DFT results

MgTi3 in Pm-3m, no. 221 was studied in EAM (force field), where its lowest optical phonon frequency at Γ (imaginary shown as negative) equals 178.5 cm^-1.

WPt4 in I4/m was studied in PBEsol, where its lowest optical phonon frequency at Γ (imaginary shown as negative) equals 116.9 cm^-1.

Within PET-OMat-S (machine-learned potential), FeRu7 in Fm-3m is found to have a lowest optical phonon frequency at Γ (imaginary shown as negative) of 86.89 cm^-1.

ordered Sc0.5Ga0.5N in R-3m, no. 166 was studied in PBEsol, where its lowest optical phonon frequency at Γ (imaginary shown as negative) equals 134.7 cm^-1.